DFT results

With r2SCAN, we obtain for BaSrTi2O6 in Amm2, no. 38 an a-axis length of 7.891 Å, a lattice constant b of 5.613 Å and a c of 5.625 Å.